Simulation summary

a Si dangling bond (backed by two C and one N) with added F near the interface of nitrided SiO2 on 4H-SiC(11-20), 0.7 Å into the 4H-SiC from interface 1 by HSE06 (remark: one site in one model; the site was built around H, so may be tight; a lower structure may be missing; not checked against measurements) → E_b (positive = bound) vs. F_i at 6.8 Å depth in 4H-SiC, E_F = E_VBM of 4H-SiC 5.30 eV, energy gained by moving F from an interstitial site 6.8 Å into 4H-SiC to the bound site, E_F at the gap centre of 4H-SiC 7.03 eV, E_bind(F) w.r.t. F_i 6.8 Å into 4H-SiC, positive if bound, E_F at CBM(4H-SiC) 5.09 eV